Cu3GaTe4 (Pmn2_1) by Boltzmann equation in r²SCAN+rVV10 (remark: without scattering by electrons; metallic, and in good metals electrons carry most of the heat; the lattice part leaves out scattering by electrons, so may be too high) -> κL,max/κL,min at 300 K (r2SCAN, BTE) 1.42, 300 K lattice thermal conductivity (LTC) in the lowest-κ direction from r2SCAN Boltzmann transport calculations 8.30 W/(m·K), Tr(κL)/3 at 300 K from DFT (r2SCAN) and the Boltzmann transport equation 9.59 W/(m·K), r²SCAN+rVV10 κl,avg at T = 300 K and grain size d = 20 nm 2.24 W/(m·K)
SrAg2In3 (C2/m), (11-3) surface by r2SCAN -> surface energy σ 0.6 J/m2
ordered Mg0.5Hg0.5Te (I-42d), temperature: 600, bands: hse06, carriers: electrons, doping: 19 by perturbation theory (r²SCAN) -> high-frequency dielectric constant ε∞ used in the AMSET calculation 7.7
ordered Mg0.75Hg0.25Te (P-43m) by r2SCAN -> ρ 4.76 g/cm^3, energy relative to competing phases 9 meV atom⁻¹, atomization energy per atom 2.67 eV atom⁻¹
luzonite Ga3AlAs4 (P-43m), (100) surface by r2SCAN -> surface energy σ 1.0 J/m2
LaNb3O9 (C2/m) by a fit to the RPA's screening (on r²SCAN's bands) -> range-separation parameter μ 1.33 Å⁻¹
Sb2Te3 (C2/m) by an independent-particle absorption spectrum (r²SCAN+D4, shifted to HSE06's gap) -> computed blueshift of the optical absorption onset from the electronic band gap 0.15 eV, double refraction for 589 nm light 2.934, optical constant n at 589 nm 5.45 [measured: Sb2Te3 (trigonal, R-3m): refractive index = 9]
ZrTa2N4 (Cmcm) by r2SCAN -> ratio of the second-largest to the largest principal plasma energy 0.82, integrated solar absorptance A_sol of an optically flat surface 57 %, visible light transmittance of a film 10 nm thick 56 %, Q_LSP (−ε′/ε″) at 633 nm 0.00, R at 633 nm 37 %, reflectance contrast between polarisations at 633 nm 30 points
Y2Ni3Si5 (Ibam) by r2SCAN -> electrical resistivity due to phonon scattering at 300 K along the least resistive direction 19.24 μΩ-cm
Li4Cr5Ti3O16 (P2/m) by r²SCAN+U (remark: the magnetic order is undecided) -> total magnetic moment per atom 0.1 μ_B/atom
Sr7SiN6 (Pbcn) by a photodiode's simulation (drift-diffusion, with HSE06's gap and AMSET on r²SCAN's bands) -> photodetector bandwidth 4.14 GHz, bandwidth-efficiency product 4.14 GHz, saturation current density J_sat 405.0 A/cm², QE at 355 nm 100 %
LaSbS3 (P2_1/c) by r²SCAN+rVV10 -> bulk modulus B0 30 GPa